DFT results

[r2SCAN+D3(BJ)] HfSSe [P3m1, No. 156], -2% isotropic strain within the (0001) plane: theoretical band gap Eg = 0.32 eV